Computed values

Crystal & Case & Method & Remark & Result \\
\hline
a-SiO2 with a surface OH coverage of 4.1 per nm² & reaction [C11H19O2]* + Mo(CO)6 → [C11H19O2]Mo(CO)5* + CO at a full inhibitor layer of 2,2,6,6-tetramethyl-3,5-heptanedione (enol) (bound by Hthd + OH* → C11H19O2* + H2O; 1.4 per nm²), less one molecule per cell,, 1.45 nm² cell, gas at 10 Pa & transition-state theory on optB88-vdW//r2SCAN+rVV10 & not checked against measurements; from a constrained structure, not a true saddle; one patch of a glass that a learned potential made; other bonds change too; the slab has a lower form; with estimated vibrations & log10 of net reaction events per site per second at 150 °C, disregarding competing reactions -21.9; log10 of net reaction events per site per second at 250 °C, disregarding competing reactions -17.8; log10 of net reaction events per site per second at 350 °C, disregarding competing reactions -15.0 \\
F on O's site in amorphous In-Ga oxide (In:Ga = 1:5) & at an O site originally bonded to Ga at 1.83 Å, Ga at 1.85 Å, In at 2.13 Å & HSE06 hybrid DFT & a learned potential made the glass; not checked against measurements; one site in one model; the ion has left its site, so it's more like an interstitial near a neutral vacancy & transition level (+/−) below Ec -0.28 eV \\
wurtzite GaN with Ca on 8.33% of the cation sites and Si on 8.33% of the cation sites & (0001) film at -2% biaxial strain, one quasi-random Ga40Ca4Si4N48 cell & r2SCAN+rVV10 & - & effective coordination number of N 3.7; average length of bonds to N 1.911 Å \\
bare W(110) surface & NH3 adsorbed on a full inhibitor layer of acetylacetone (enol) (bound by Hacac → C5H7O2* + ½ H2; 2.7 per nm²), 1.48 nm² cell & RPBE//r2SCAN+rVV10 & r2SCAN+rVV10 missed its lab check on layers' densities and losses & energy change on adsorption of the intact molecule (negative if bound) 0.40 eV \\
freestanding (100)-oriented tetragonal ZrO2 (P42/nmc) thin film with a thickness of 8 cation layers & indexed on a 3.6 × 3.6 × 5.2 Å cell, with 3 HF taken up on each face per 37 Å² cell & r2SCAN on r2SCAN+rVV10 geometries & not checked against measurements; it may have no barrier to the lower form; only metastable & surface energy σ (mean of both faces, relative to the crystal and free HF at 0 K) -0.87 J m⁻²; energy with respect to the bulk monoclinic (P21/c) phase and isolated HF at 0 K -174.4 meV per cation \\
an isolated pair of neutral Mg and Rb atoms & lowest electronic state found, classical scattering by the repulsive part of the potential, by centre-of-mass energy & scalar-relativistic MP2 & not checked against measurements & momentum transfer cross-section σmt at a collision energy of 100 eV 3.74 Å²; momentum transfer cross-section σmt at a collision energy of 300 eV 2.00 Å²; momentum transfer cross-section σmt at a collision energy of 1000 eV 0.973 Å²; momentum transfer cross-section σmt at a collision energy of 3000 eV 0.441 Å² \\
bare Co(0001) & reaction Hf(NO3)4 → HfN4O12* (with its ring open), 0.84 nm² cell & r2SCAN+rVV10 & not checked against measurements & reaction energy to the adsorbed products relative to the separated reactants (annealed surface) -4.79 eV \\
O-site Cl dopant in amorphous InGaZnO (In/Ga/Zn = 3/2/1) & at an O site originally bonded to Ga at 1.84 Å, In at 2.08 Å, In at 2.11 Å & DD-PBE0 & a learned potential made the glass; not checked against measurements; one site in one model & reaction energy Er for occupying the vacant O site from ½Cl2 (charge state going from 0 to +1, electron chemical potential at the CBM, negative if downhill) -1.32 eV; reaction energy Er for occupying the vacant O site from ½Cl2 (charge state going from +2 to +1, electron chemical potential at the CBM, negative if downhill) -1.40 eV \\
hexagonal close-packed Ru & Ta substitutional (Ta_Ru) & DFT (PBEsol) & this method missed its lab check & lowest principal elastic dipole moment (positive sign: defect expands the lattice) 7.9 eV; intermediate eigenvalue of the elastic dipole tensor (positive for lattice expansion) 7.9 eV; largest eigenvalue of the defect force-dipole tensor (positive when the defect expands the lattice) 10.3 eV \\
Cl substituting for Ir at the Σ5 (310)[001] symmetric tilt grain boundary in IrAl with the CsCl structure & one solute atom per 0.85 nm² & RPBE & not checked against measurements & solute binding energy at the most stable site relative to a substitutional site in bulk IrAl, negative if bound -1.94 eV \\
the gas-phase dissociation GeH2(NMe2)⁺ → GeH(NMe2)⁺ + H & - & ωB97M-V//ωB97X-D3(BJ) & not checked against measurements & reaction energy for dissociation at 0 K 3.52 eV \\
amorphous phase of In-Ga-Zn-O with 1:1:2 cation stoichiometry & O atom (bonded to 2 In and 1 Ga at 1.92 to 2.17 Å), defect-free, quenched sample 2 & LAK on r2SCAN geometries & such values missed their lab check; a learned potential made the glass; the sign means little, as η is near 1 & C_Q (e²qQ/h) of ¹⁷O -3.28 MHz \\
reaction Mo(N(CH3)2)4* + O* → Mo(CH3NCH2)(N(CH3)2)3* + OH* on Mo(321) & - & RPBE//rev-vdW-DF2 & this method puts whole depositions too far uphill & reaction energy for separately adsorbed reactants and products -0.51 eV \\
[Al(H2O)6]^3+ + C3H6NO2^- <=> [Al(C3H7NO2)(OH)(H2O)4]^2+ + H2O (aqueous) & ligand, in any protonation state: L-alaninate & PBE0-D3(BJ)/SMD//B3LYP-D4 with 12 explicit outer waters & the same calculation in ωB97M-V/SMD missed its lab check; the method's mean absolute error on like measurements is 2.2 log units & log10 of the association constant at 25 °C 7.5 \\
aqueous Si–N bond cleavage by F⁻ at a Si(NH2)-NH corner site of the Si4(NH)6 cage model of silicon nitride (other corners H-terminated) & 3 further explicit waters, etchant at 1 mol/L, associative path & r2SCAN-D4/SMD//B3LYP-D4 & this method missed its lab check & G_rel of the reactant complex (RC) at 25 °C, with the infinitely separated reactants set to zero 21.6 kJ/mol; G_rel of the 1st TS (forming Si–F bond, 25 °C, zero at separated reactants) 50.0 kJ/mol; free-energy difference at 25 °C (first intermediate, an adduct, minus separated reactants) 29.4 kJ/mol; relative Gibbs energy of TS2 (hydrogen transfer, 25 °C, separated reactants as zero) 37.2 kJ/mol; ΔG(IM2) relative to isolated reactants (adduct, T = 25 °C) 32.8 kJ/mol; Gibbs free energy change for forming the third intermediate (adduct) from the isolated reactants at 25 °C 30.4 kJ/mol \\
O vacancy holding two H in amorphous In-Ga oxide (In:Ga = 1:1) & mean over sites & HISS + transition-state theory with r2SCAN prefactors & a learned potential made the glass; not checked against measurements & log₁₀ Γ (Γ in s⁻¹), minimum-barrier H hop between metal sites, charge 0, T = 100 °C -5.3; log₁₀ Γ (Γ in s⁻¹), minimum-barrier H hop between metal sites, charge 0, T = 250 °C 0.0; log₁₀ Γ (Γ in s⁻¹), minimum-barrier H hop between metal sites, charge 0, T = 400 °C 2.9 \\
Si(001)/SiO2/HfO2 stack & O atom (bonded to 2 Si at 1.62 Å with an angle of 146°; 2.5 Å into the amorphous SiO2 from the Si/SiO2 interface at the channel's upper face) in a stack & HSE06 hybrid DFT & one small model of the interface & IAO atomic charge of oxygen in the electronic ground state -0.92 e \\
the gas-phase ligand exchange NbCl5 + AlH3 → NbHCl4 + AlH2Cl & - & CCSD(T)//ωB97X-D3(BJ) & not checked against measurements; its basis overbinds saddles with such heavy atoms, so the barrier is probably too low & TS enthalpy at 298 K relative to separated reactants (singlet pathway, step 2 of 2) -103.6 kJ/mol \\
the gas-phase ion-pair formation e⁻ + RhMeCl2 → RhCl2⁻ + CH3⁺ + e⁻ & - & ωB97M-V//ωB97X-D3(BJ) & not checked against measurements; a ground state's spin is unsure & 0 K thermochemical threshold energy 8.21 eV \\
V_O–H complex near the a-Al2O3/a-InGaZnO4 interface & 2.5 Å into the amorphous InGaZnO4 from interface 2 & HSE06 hybrid DFT & one site in one model; the passivant doesn't stay bonded at the defect & spin-only total magnetic moment of the supercell, charge state +1 0.00 μB; shortest bond length of the H atom, to O, charge state +1 0.967 Å; IAO partial charge on H (charge state +1) 0.38 e \\
baddeleyite-type HfO2 & S–H complex (S_O–H_i), charge -1, on the O site with 3 Hf at 2.04 to 2.14 Å, atom: S with 5 Hf at 2.38 to 3.14 Å and 9 O at 2.62 to 3.07 Å, part of the defect & r2SCAN meta-GGA & - & ground-state partial charge on sulfur from Bader analysis -1.10 e \\
the gas-phase dissociative ionization e⁻ + HMe-amd → CH3NHCNCH3⁺ + CH3 + 2 e⁻ & parent molecule: N,N'-dimethylacetamidine & ωB97M-V//ωB97X-D3(BJ) & - & 0 K thermochemical threshold energy 9.47 eV \\
cleavage of the Ge–H bond in the SiGe cluster model GeH(SiH3)(OH)-H by aqueous F⁻ & 3 further explicit waters, etchant at 1 mol/L, associative path & ωB97M-V/C-PCM//B3LYP-D4 & this method missed its lab check; no saddle was found, so a constrained structure stands in for it & G_rel of the 1st TS (forming Ge–F bond, 25 °C, zero at separated reactants) 59.2 kJ/mol; G_rel(TS2) at 25 °C (Ge–H bond rupture, isolated reactants = 0) 140.7 kJ/mol \\
OSG network (SiCOH) of composition Si22C22O33H66 with as many CH3 groups as silicon atoms & reaction Si-CH3 + H2 → Si-H + CH4 of one molecule with one Si-CH3 bond, at one 1.85 Å bond picked as typical, with the attacked Si bonded to 3 O and 1 C, and the leaving C to 3 H and 1 Si at angles of 110°, 111° and 112° to the bond & PBE0-D3(BJ) on r2SCAN+rVV10 geometries & not checked against measurements; the glass is a bond-switching model & relative energy ΔE of the reactant complex (free gas + empty glass = 0) -0.02 eV \\